According to r2SCAN meta-GGA, Rh₂SrSb₂ (P4/nmm) (no spin) has a calculated VBM–CBM gap of 0.00 eV.
According to r2SCAN meta-GGA, BiTiLu (I4/mmm) has a formation energy of -0.51 eV/atom.
At the r2SCAN meta-GGA level, barium diamide (Ba(NH₂)₂) (I4mm) shows a magnetic moment per atom of 0.00 μB per atom.
According to r2SCAN meta-GGA, Al₈Ni₄Zr (I4/mmm) has a crystal density of 4.96 g/cm³, an energy above the lowest-energy combination of other phases of 161 meV atom⁻¹, a cohesive energy of 4.55 eV/atom and a DOS at the Fermi level of 0.25 per eV per atom.